## transition state 1 of the AlCl2(H2O)-SbH2 + OH⁻ reaction in water (Al–Sb scission, cluster model of AlSb), 3 further explicit waters, etchant at 1 mol/L, hydrolysis; at this point: Al-Sb breaks
B3LYP-D4/C-PCM results
Al-Sb distance (bond to the leaving group): 3.469 Å
magnitude of the imaginary frequency: 104 cm-1

## transition state 1 in the aqueous-phase Al–Sb scission of the AlSb model cluster AlCl2(H2O)-SbH2 by H3PO4, 3 further explicit waters, etchant at 1 mol/L, a path on which the metal first binds the new group; at this point: Al-O forms and H transfer
B3LYP-D4/C-PCM results
Al-Sb distance (bond to the leaving group): 2.679 Å
magnitude of the imaginary frequency: 472 cm-1
Al-O distance (forming bond): 2.216 Å
angle between the forming bond and the bond to the leaving group: 82 degrees